Relaxed structures from a DFT study of a free-standing 0.79 nm thick (001) film of W2N (I41/amd); 12 atomic layers, both faces W-terminated and cut 0.14 Å above the next N layer

They can include metastable forms, forms that only their symmetry keeps from distorting, and reference structures, such as a clean host or a free molecule. Many lattices were held, and may come from another functional.

A bulk crystal (W2N), relaxed in r2SCAN with the lattice free:
{"group": "I4_1/amd", "origin": 2, "cell": {"a": 4.296, "c": 7.86}, "sites": [["N", "4a", 0, 0.25, 0.875], ["W", "8e", 0, 0.25, 0.1437]]}

A bulk crystal (W2N), relaxed in PBEsol with the lattice free:
{"group": "I4_1/amd", "origin": 2, "cell": {"a": 4.255, "c": 7.906}, "sites": [["N", "4a", 0, 0.25, 0.875], ["W", "8e", 0, 0.25, 0.1407]]}

A bulk crystal (W2N), relaxed in RPBE with the lattice free:
{"group": "I4_1/amd", "origin": 2, "cell": {"a": 4.316, "c": 7.985}, "sites": [["N", "4a", 0, 0.25, 0.875], ["W", "8e", 0, 0.25, 0.1417]]}

A film (4 N and 8 W atoms), relaxed in PBEsol:
12
Lattice="4.2964 0 0 0 4.2964 0 0 0 21.2" pbc="T T F"
N 2.148 2.148 7.398
W 0 2.148 7.66
W 2.148 0 7.752
W 0 0 9.358
W 2.148 2.148 9.598
N 0 2.148 9.689
N 0 0 11.511
W 2.148 0 11.602
W 0 2.148 11.842
W 2.148 2.148 13.448
W 0 0 13.54
N 2.148 0 13.802

A film (4 N and 8 W atoms), relaxed in r2SCAN:
12
Lattice="4.2964 0 0 0 4.2964 0 0 0 21.2" pbc="T T F"
N 2.148 2.148 7.358
W 0 2.148 7.642
W 2.148 0 7.74
W 0 0 9.332
W 2.148 2.148 9.586
N 0 2.148 9.689
N 0 0 11.511
W 2.148 0 11.614
W 0 2.148 11.868
W 2.148 2.148 13.46
W 0 0 13.558
N 2.148 0 13.842
